| crystal | space group | system | method | result |
|---|---|---|---|---|
| tetragonal GeO2 | - | V_O⁰ center, 24-atom supercell | DFT (PBEsol) | mean outward NN displacement Δr around the defect -0.052 Å; maximum atomic displacement in the host lattice 0.107 Å |
| ordered Hf0.5Zr0.5STe | #156 | Hf_Zr⁰ center, 24-atom cell, μ_i = μ_i(pure element) | r²SCAN+D3(BJ) | defect formation energy 0.13 eV |